r2SCAN+U+rVV10 run on Bi2NiO6 (1 0 1) surface in #136 (remark: may be polar) finished: γ_surf = 1.33 J m-2
r2SCAN+rVV10 run on CaMgPd in Pnma, (100) surface finished: γ_surf = 1.02 J m-2
r2SCAN run on Cs24LaPr7O24 (3 1 -2) surface in #8 finished: γ_surf = 0.22 J m-2
r2SCAN+rVV10 run on dithallium tritelluride (1 0 -1) surface in #15 finished: γ_surf = 0.30 J m-2
r2SCAN run on Hf4CdC3 in P63/mmc, (0001) surface finished: γ_surf = 1.61 J m-2
r2SCAN run on Mn2Ni (1 0 2) surface in #139 finished: γ_surf = 1.79 J m-2
r2SCAN run on Zn2Sn3O8 (11-20) surface in #186 finished: γ_surf = 0.94 J m-2
r2SCAN run on W7Mo24Cr in Fm-3m, (210) surface, no spin finished: γ_surf = 3.51 J m-2
r2SCAN run on HfZr2N (0 2 1) surface in #36 finished: γ_surf = 2.18 J m-2
r2SCAN+rVV10 run on CdZn2Se3 (1 0 1) surface in #9 finished: γ_surf = 0.52 J m-2
r2SCAN run on TaMn3Pt12 (0 0 1) surface in #123 finished: γ_surf = 2.10 J m-2
r2SCAN run on CIPS (CuInP2S6) in Cc, (010) surface (remark: perhaps lowered by a distortion) finished: γ_surf = 0.32 J m-2
r2SCAN run on Nb4AlC2 (0 0 1) surface in #63 finished: γ_surf = 2.37 J m-2
r2SCAN run on LaMg8Al4 (1 0 0) surface in #139 finished: γ_surf = 0.79 J m-2
r2SCAN run on Ti4MoCo (0 1 0) surface in #65 finished: γ_surf = 1.74 J m-2
r2SCAN run on La3Cu4Si4 (0 1 7) surface in #71 finished: γ_surf = 1.19 J m-2
r2SCAN run on W2CuAl5 in P4/mmm, (112) surface finished: γ_surf = 1.99 J m-2
r2SCAN run on La24In7BO48 (0 1 0) surface in #8 finished: γ_surf = 1.45 J m-2
r2SCAN+rVV10 run on Ti6ON2 in P42/mnm, (102) surface finished: γ_surf = 2.86 J m-2
r2SCAN run on Rb3Ge4 (1 0 2) surface in #81 (remark: perhaps lowered by a distortion) finished: γ_surf = 0.19 J m-2
r2SCAN+rVV10 run on K2Si (10-17) surface in #166 finished: γ_surf = 0.31 J m-2
r2SCAN+D4 run on Ge3Te4 (10-17) surface in #166 finished: γ_surf = 0.26 J m-2
r2SCAN run on HfZr (10-10) surface in #187 finished: γ_surf = 1.95 J m-2
r2SCAN run on Ru3AuAl4 (0 1 0) surface in #47 finished: γ_surf = 2.20 J m-2
r2SCAN run on Nb5Ga3 (1 1 1) surface in #140 finished: γ_surf = 2.29 J m-2
r2SCAN run on Li3GdAs2 in P-3m1, (0001) surface (remark: may be polar) finished: γ_surf = 0.85 J m-2
r2SCAN+rVV10 run on Ag2CuSbTe4 in I-42m, (101) surface finished: γ_surf = 0.33 J m-2
r2SCAN+rVV10 run on ScHf3N4 in Pm-3m, (310) surface finished: γ_surf = 2.52 J m-2
r2SCAN run on MgIn2SnO6 in R3, (10-14) surface (remark: may be polar) finished: γ_surf = 1.44 J m-2
r2SCAN run on NaNd3GeS7 (21-31) surface in #173 finished: γ_surf = 0.72 J m-2
r2SCAN run on Fe2NiB (3 0 1) surface in #82 finished: γ_surf = 2.58 J m-2
r2SCAN run on Ir3Si2 (10-13) surface in #164 finished: γ_surf = 2.38 J m-2